Simulation summary

HSE06 on r2SCAN geometries predicts that an O atom (bonded to 1 In and 2 Ga; 3.45 Å from the defect) at an O vacancy holding one H (charge +1; as H on metal; the missing O was bonded to 2 Ga and 1 Zn; nearest metals Ga at 1.8 Å, Ga at 2.1 Å, Zn at 2.7 Å, In at 3.6 Å and In at 3.9 Å) in reduced-density amorphous InGaZnO4 (ρ = 5.24 g cm⁻³) (remark: such values missed their lab check; a learned potential made the glass) has a ¹⁷O NMR quadrupolar coupling parameter C_Q of 3.06 MHz.

HSE06 on r2SCAN geometries gives an O atom (bonded to 1 In, 1 Ga and 2 Zn; to 1 In and 3 Zn without the defect; 2.66 Å from the defect) at interstitial H (charge -1; as H on metal; nearest metals Zn at 1.7 Å, Zn at 1.7 Å, Ga at 2.5 Å, Zn at 3.0 Å and Ga at 3.2 Å) in amorphous oxide with a metal composition of In:Ga:Zn = 1:1:2 (remark: such values missed their lab check; a learned potential made the glass; usually not the lowest form at this charge) a ¹⁷O NMR quadrupolar coupling parameter C_Q of -3.11 MHz.

r2SCAN meta-GGA gives an O atom (bonded to 2 In and 2 Zn; 3.10 Å from the defect) (the lower in coupling of 2 such) at an O vacancy (charge 0; the missing O was bonded to 3 In and 1 Zn; nearest metals Zn at 1.6 Å, In at 2.0 Å, In at 2.2 Å, In at 2.4 Å and In at 3.6 Å) in amorphous oxide with a metal composition of In:Ga:Zn = 5:1:3 (remark: such values missed their lab check; a learned potential made the glass; it may ionize in a larger cell) a ¹⁷O NMR quadrupolar coupling parameter C_Q of -3.46 MHz and an asymmetry parameter η of the electric field gradient tensor of 0.84.

r2SCAN meta-GGA predicts that an O atom (bonded to 2 In, 1 Ga and 1 Zn at 1.96 to 2.26 Å) in amorphous oxide with a metal composition of In:Ga:Zn = 3:1:2 (defect-free, quenched sample 6) (remark: such values missed their lab check; a learned potential made the glass) has a ¹⁷O NMR quadrupolar coupling parameter C_Q of -2.08 MHz and an asymmetry parameter η of the electric field gradient tensor of 0.53.

LAK on r2SCAN geometries predicts that an O atom (bonded to 1 In and 3 Zn; 3.27 Å from the defect) at an O vacancy holding two H (charge +2; as one H on metal and a hydroxyl; the missing O was bonded to 1 In and 3 Zn; nearest metals Zn at 1.9 Å, Zn at 1.9 Å, In at 2.4 Å, Zn at 2.5 Å and Zn at 3.0 Å) in amorphous In-Zn oxide (In:Zn = 1:3) (remark: such values missed their lab check; a learned potential made the glass) has a ¹⁷O NMR quadrupolar coupling parameter C_Q of 3.62 MHz.

LAK on r2SCAN geometries gives an O atom (bonded to 3 Ga; 3.83 Å from the defect) at interstitial H (charge -1; as a hydroxyl; nearest metals Zn at 2.4 Å, Ga at 2.4 Å, Zn at 2.4 Å, Zn at 2.7 Å and Zn at 2.7 Å) in amorphous Ga-Zn oxide (Ga:Zn = 1:2) (remark: such values missed their lab check; a learned potential made the glass; metals trap two of the electrons, and in HSE06 such forms are almost never as stable as charge +1) a ¹⁷O NMR quadrupolar coupling parameter C_Q of 5.84 MHz.

r2SCAN with semicore states gives an O atom (bonded to 3 In and 1 Zn at 2.03 to 2.17 Å) in amorphous oxide with a metal composition of In:Ga:Zn = 10:1:1 (defect-free, quenched sample 3) (remark: such values missed their lab check; a learned potential made the glass) a ¹⁷O NMR quadrupolar coupling parameter C_Q of 2.92 MHz.